Computed values

AlBaCu2 (R-3m, rhombohedral) was studied in PBEsol, where its phonon-limited basal-plane resistivity at room temperature equals 13.27 micro-ohm cm, its 300 K lattice-scattering resistivity along c equals 68.27 micro-ohm cm, its electron-phonon coupling strength λ equals 0.397 and its electron mean free path at room temperature equals 7.733 nm.
Within PBEsol, Bi2MgO6 (C2/m, monoclinic) (remark: without LO-TO splitting) is found to have an ω_max(Γ) of 651 cm⁻¹.
Within PET-OMat-S (machine-learned potential), Nb2TaTi (F-43m, cubic) (remark: without LO-TO splitting) is found to have an ω_max(Γ) of 202 cm⁻¹.
Within HSE06, BaIn2La (P4/mmm, tetragonal) is found to have a θD^el of 177.3 K.
Within optPBE-vdW, Al3AsGaP2Sb (Cm, monoclinic) is found to have a volume of 23.9 Å³ per atom.
Within SG4, MoRu2V3 (P4/mmm, tetragonal) is found to have a theoretical band gap Eg of 0.00 eV.
Cr2Sb2Sr (P-3m1, trigonal) was studied in HSE06, where its volume equals 28.3 Å³ per atom.
Nb2O6TaW (R3, rhombohedral) was studied in r2SCAN+D3(BJ)-ATM (remark: doubtful: the cell and its end members may not have kept one structure), where its ΔH_mix relative to Nb3WO6 (R3) and Ta3WO6 (R3) equals -1.778 meV atom⁻¹.
Within HSE06, Ba4SeTe3 (Pmmm, orthorhombic) is found to have a volume of 41.9 Å³ per atom.
TiZn4Zr (F-43m, cubic) was studied in HSE06, where its volume equals 16.1 Å³ per atom.
Within r2SCAN, full-Heusler Co2GeTi (under biaxial strain of +2% in the (110) plane) is found to have a near-Fermi-level density of states (DOS, window half-width ≈ 0.2 eV) of 0.207 states/eV per atom, a Fermi velocity averaged over the Fermi surface of 4.305 10⁵ m/s, a spin polarisation in the vicinity of the Fermi level of 99.52 %, a maximum local spin moment of 1.213 Bohr magnetons, a strain-induced change in total energy of 11.01 meV atom⁻¹ and an average of the two in-plane principal stresses (tension taken as positive) of 6.917 GPa.
Cd5S2Te3 (I-4m2, tetragonal) was studied in Stillinger-Weber (force field) (remark: without LO-TO splitting), where its ω_max(Γ) equals 366 cm⁻¹.